DFT results

m-HfO₂, Nb–F complex (Nb_Hf–Fᵢ), charge -2, spin 1, about C1 symmetry, nucleus: O with 2 Hf at 2.00 to 2.01 Å and 1 Nb at 2.09 Å, 2.09 Å from the atom with the most spin
functional: r2SCAN on HSE06 geometries
remark: the sign means little, as η is near 1
quadrupole coupling eQVzz/h of ¹⁷O: 1.76 MHz

Al(CH3CH(CH2)CH3)(acac) adsorbed on Al-terminated NiAl(100), acac: acetylacetonate
functional: rev-vdW-DF2
shortest bond from adsorbate C to surface Al: 2.07 Å
shortest bond from adsorbate O to surface Al: 1.82 Å
longest Al-C bond length within the adsorbate: 2.48 Å
longest C-C bond length within the adsorbate: 1.54 Å
Al-O bond length within the adsorbate: 1.85 Å
longest C-O bond length within the adsorbate: 1.60 Å

amorphous Ga-Zn oxide (Ga:Zn = 1:1), Zn atom (bonded to 4 O; 3.39 Å from the defect) at interstitial H (charge +1; as a hydroxyl; nearest metals Ga at 2.4 Å, Ga at 2.5 Å, Ga at 2.6 Å, Zn at 2.9 Å and Zn at 3.1 Å)
functional: r2SCAN
remark: not checked against measurements; a learned potential made the glass; includes a lasting rearrangement of the glass; without the cell's charged background, about 0.2 eV higher per unit of positive charge; with the core hole its sign may differ
initial-state Zn 1s binding-energy shift (relative to its element's mean in the defect-free film): -0.01 eV
initial-state Zn 1s binding-energy shift (relative to the same atom without the defect): -0.08 eV

europium-doped Hf₀.₅Zr₀.₅O₂ in the polar Pca2_1 phase, Eu on 18.8% of cation sites with compensating V_O on 4.69% of O sites, stress-free, one quasi-random Hf13Zr13Eu6O61 cell, uniform polarization reversal through the tetragonal structure
functional: r2SCAN+rVV10
remark: not checked against measurements; the polar phase is strongly distorted; a more distorted form of the stress-free polar phase is lower; the tetragonal structure is distorted; the reversed state isn't stable
barrier to reach the tetragonal phase: 4.8 meV per formula unit

Ru substituting for Sc at the Σ3 (112)[1-10] symmetric tilt grain boundary in L12 Al3Sc, substituting on the most open Sc site, one solute atom per 1.64 nm²
functional: r2SCAN
remark: not checked against measurements
segregation energy from a substitutional site in bulk Al3Sc (negative if bound): -0.93 eV

AlN(0001) surface with three F atoms per four surface Al atoms, C atom (bonded to 3 H and C) of intact adsorbed EtSH, coverage 1.00 per nm²
functional: r2SCAN ΔSCF on r2SCAN+rVV10 geometries
remark: not checked against measurements; the slab has an unscreened polarization field; a bond of the surface opens
core-level C 1s binding-energy shift (relative to C bonded to 3 H and C in gaseous EtSH): 0.53 eV
initial-state part of the C 1s shift (relative to C bonded to 3 H and C in gaseous EtSH): 2.13 eV
final-state (screening) part of the C 1s shift (relative to C bonded to 3 H and C in gaseous EtSH): -1.60 eV

aqueous-phase breaking of the Si–O bond in SiF-O by HF at a corner of the triangular prism Si₆O₉, on the edge linking its two triangles, the remaining corners H-terminated, as a cluster model of SiO₂, 3 further explicit waters, etchant at 1 mol/L, associative path
functional: ωB97M-V/C-PCM//B3LYP-D4
remark: this method missed its lab check
Gibbs energy of the fourth transition state relative to the separated reactants (Si-O breaks, 25 °C): 47.1 kJ/mol
Gibbs energy of the product complex relative to the separated reactants (25 °C): 28.7 kJ/mol

organosilicate glass (SiCOH) with CH3/Si = 1/3 (Si₃₀C₁₀O₅₅H₃₀ model), reaction Si-O + HBr → Si-Br + H-O of one molecule with one Si-O bond, at one 1.62 Å bond picked for a low transition state, with the attacked Si bonded to 4 O, and the leaving O to 2 Si at an angle of 122° to the bond
functional: rev-vdW-DF2 on r2SCAN+rVV10 geometries
remark: barely checked against measurements; the glass is a bond-switching model; probably about 0.2 eV too low, to judge by coupled cluster on molecules; the attacked bond doesn't fully break
transition-state energy (relative to the free gas and the empty glass): 0.69 eV
activation barrier (from the molecule's lowest state beside the bond): 1.16 eV

indium and gadolinium co-doped zinc blende AlN, 16.7 at.% In and 16.7 at.% Gd on the cation sublattice, stress-free, one quasi-random Al32In8Gd8N48 cell
functional: HSE06 on r2SCAN+rVV10 geometries
remark: this method missed its lab check; 4f levels left out
theoretical band gap (counting any defect levels): 3.29 eV

RhCl(PF₃)₂(a) → Rh(PF₃)₂(a) + Cl(a) on the Rh(111) surface with a preadsorbed boron density of 23.5 atoms/nm², 1.57 nm² cell
functional: RPBE//rev-vdW-DF2
remark: the layer has a lower arrangement that the search missed; the surface itself rearranges; the search may have missed a lower arrangement of the layer; no saddle, and the path may rise further
energy of the proposed path's top relative to the gas-phase reactant: -2.37 eV

gaseous Cu(dmae)2⁻, rearranged, anion of: bis(2-dimethylaminoethoxo)copper
functional: ωB97M-V//ωB97X-D3(BJ)
ground-state spin multiplicity: 1

lone Pt atom adsorbed on Cu(111) with both in-plane lattice constants expanded by 3%
functional: r2SCAN+rVV10
remark: this method missed its lab check on metal adatoms
adsorption energy from the free atom (negative if bound): -4.777 eV